Simulation summary

Mg₂Sc₆O [Fm-3m] / PET-OMAD-S (machine-learned potential) / atomic volume 20 Å³/atom